DFT results

Task: estimate the r²SCAN with half a core hole result for an O atom (neighbours Zn at 1.85 Å (which has 4 O), Zn at 1.92 Å (4 O), In at 2.08 Å (6 O)) in a-InGaZnO4 model prepared by cooling at 270 K/ps (defect-free, melt-quenched sample 2, broadened by 1 eV, energy scale aligned to the experimental peak of ZnO) (remark: not checked against measurements; a learned potential made the glass).
Answer: peak absorption cross section at the oxygen K edge (1st peak out of 5) 0.86 Mb, O K-edge XANES peak height (absolute cross section, 2nd of 5 peaks) 0.87 Mb, peak absorption cross section σ_peak at the oxygen K edge (3rd peak out of 5) 0.92 Mb, maximum cross-section of the 4th of 5 peaks in the O K-edge absorption spectrum 0.55 Mb and maximum cross-section of the 5th of 5 peaks in the O K-edge absorption spectrum 0.60 Mb